{"formula": "Ge₃Ni₄Si", "sg": "No. 6", "case": "-1% uniaxial strain along [010]", "xc": "DFT-r2SCAN", "density of states within about 0.2 eV of the Fermi energy [states/eV per atom]": 0.267, "energy relative to the unstrained structure [meV/atom]": 0.580, "σ (uniaxial, tension positive) [GPa]": -1.282}
{"formula": "PdPt₂Si", "sg": "No. 11", "case": "on the lattice of Pt2GeSi", "xc": "DFT-PBEsol", "density of states within about 0.2 eV of the Fermi energy [states/eV per atom]": 0.490}
{"formula": "O₆Pb₂SnTa", "sg": "No. 123", "xc": "DFT-PBE", "density of states within about 0.2 eV of the Fermi energy [states/eV per atom]": 0.294}
{"formula": "C₂Hf₅N₃", "sg": "No. 166", "case": "+1.2% biaxial strain in the (0001) plane", "xc": "DFT-PBE", "density of states within about 0.2 eV of the Fermi energy [states/eV per atom]": 0.229, "energy relative to the unstrained structure [meV/atom]": 5.690, "half-trace of the in-plane stress tensor (compression negative) [GPa]": 6.275}
{"formula": "AlAs₂Ga₃N₂", "sg": "No. 156", "xc": "DFT-PBE", "density of states within about 0.2 eV of the Fermi energy [states/eV per atom]": 0.146}
{"formula": "Se₄SnTi", "case": "2D slab, +1% biaxial strain in its plane", "xc": "DFT-PBE", "density of states within about 0.2 eV of the Fermi energy [states/eV per atom]": 0.230, "energy relative to the unstrained structure [meV/atom]": 1.314, "average in-plane stress σ2D (+ tensile, − compressive) [N/m]": 0.690}
{"formula": "Ge₂TiZr", "sg": "No. 59", "xc": "DFT-PBEsol", "density of states within about 0.2 eV of the Fermi energy [states/eV per atom]": 0.406}
{"formula": "CaF2-type CoSi₂", "case": "-0.8% biaxial strain in the (001) plane", "xc": "DFT-r2SCAN", "density of states within about 0.2 eV of the Fermi energy [states/eV per atom]": 0.319, "mean Fermi velocity ⟨vF⟩ [10⁵ m/s]": 7.975}
{"formula": "CdMnTe₂", "sg": "No. 164", "case": "-3% uniaxial strain along [0001], other dimensions held", "xc": "DFT (LDA)", "density of states within about 0.2 eV of the Fermi energy [states/eV per atom]": 0.779, "mean Fermi velocity ⟨vF⟩ [10⁵ m/s]": 3.547, "spin polarization near the Fermi level [%]": -12.25, "maximum atom-resolved spin moment [Bohr magnetons]": 3.613, "σ (uniaxial, tension positive) [GPa]": -1.790}
{"formula": "Ni₂RuSi₆", "sg": "No. 71", "xc": "optB86b-vdW", "density of states within about 0.2 eV of the Fermi energy [states/eV per atom]": 0.242}
{"formula": "BaHfS2", "sg": "R3m", "xc": "DFT-PBEsol", "density of states within about 0.2 eV of the Fermi energy [states/eV per atom]": 0.600, "mean Fermi velocity ⟨vF⟩ [10⁵ m/s]": 1.973}
{"formula": "Ge₂SiSn", "sg": "No. 160", "case": "+1.6% uniaxial strain along [0001], other dimensions held", "xc": "revTPSS", "density of states within about 0.2 eV of the Fermi energy [states/eV per atom]": 0.058, "energy relative to the unstrained structure [meV/atom]": 2.568, "σ (uniaxial, tension positive) [GPa]": 1.996}
{"formula": "Ge₂Ni₃PtSi₂", "sg": "No. 6", "case": "+0.75% biaxial strain in the (001) plane", "xc": "DFT-PBE", "density of states within about 0.2 eV of the Fermi energy [states/eV per atom]": 0.303, "energy relative to the unstrained structure [meV/atom]": 1.099, "half-trace of the in-plane stress tensor (compression negative) [GPa]": 1.771}
{"formula": "BrNNi₂", "sg": "No. 115", "xc": "DFT (LDA)", "density of states within about 0.2 eV of the Fermi energy [states/eV per atom]": 0.722, "mean Fermi velocity ⟨vF⟩ [10⁵ m/s]": 2.294}
{"formula": "BaPt₅", "sg": "No. 191", "case": "+1.5% biaxial strain in the (0001) plane, other dimensions held", "xc": "DFT-PBEsol", "density of states within about 0.2 eV of the Fermi energy [states/eV per atom]": 0.670}
{"formula": "CoCuS₂", "sg": "No. 166", "xc": "DFT-PBEsol", "density of states within about 0.2 eV of the Fermi energy [states/eV per atom]": 0.609, "mean Fermi velocity ⟨vF⟩ [10⁵ m/s]": 2.801}
{"formula": "SrPb", "sg": "Cmcm", "case": "+2% uniaxial strain along [100], other dimensions held", "xc": "DFT-PBEsol", "density of states within about 0.2 eV of the Fermi energy [states/eV per atom]": 0.436, "mean Fermi velocity ⟨vF⟩ [10⁵ m/s]": 4.397, "energy relative to the unstrained structure [meV/atom]": 2.329, "σ (uniaxial, tension positive) [GPa]": 1.121}
{"formula": "Nb2S2SeTe", "sg": "P3m1", "xc": "PBE+D3(BJ)", "density of states within about 0.2 eV of the Fermi energy [states/eV per atom]": 1.010}
{"formula": "InBi", "sg": "Fm-3m", "xc": "DFT-r2SCAN", "density of states within about 0.2 eV of the Fermi energy [states/eV per atom]": 0.616, "mean Fermi velocity ⟨vF⟩ [10⁵ m/s]": 11.05}
{"formula": "WSiC2", "sg": "P63mc", "case": "+3% uniaxial strain along [11-20]", "xc": "DFT (LDA)", "density of states within about 0.2 eV of the Fermi energy [states/eV per atom]": 0.346}
{"formula": "Pb2HfNbO6", "sg": "P4/mmm", "xc": "DFT-r2SCAN", "density of states within about 0.2 eV of the Fermi energy [states/eV per atom]": 0.370}
{"formula": "FeB-type BTi", "xc": "DFT-r2SCAN", "density of states within about 0.2 eV of the Fermi energy [states/eV per atom]": 0.451}
{"formula": "Mo₃N₄Nb", "sg": "No. 187", "case": "-2% biaxial strain in the (10-10) plane", "xc": "DFT-PBEsol", "density of states within about 0.2 eV of the Fermi energy [states/eV per atom]": 0.328, "energy relative to the unstrained structure [meV/atom]": 20.40, "half-trace of the in-plane stress tensor (compression negative) [GPa]": -16.58}
{"formula": "Sc2PI", "sg": "Fmmm", "case": "at 3 GPa", "xc": "DFT-PBEsol", "density of states within about 0.2 eV of the Fermi energy [states/eV per atom]": 0.576}